Simulation summary

r2SCAN+rVV10, for its lowest face run on trigonal KSr₂YPtZn₃ in P3m1 finished: surface energy = 0.23 J/m², work function = 2.59 eV
r2SCAN+rVV10, for its lowest face run on hexagonal TlZr₄Te₅ in P-6m2 finished: surface energy = 0.36 J/m², work function = 3.32 eV
PBEsol, for its lowest face run on CsIr4Ga4 in P4/mmm finished: surface energy = 0.35 J/m², work function = 1.26 eV
r2SCAN, for its lowest face run on tetragonal NaTa₁₂Nb₄W₅Te₂ in P4/mmm finished: surface energy = 0.29 J/m², work function = 1.94 eV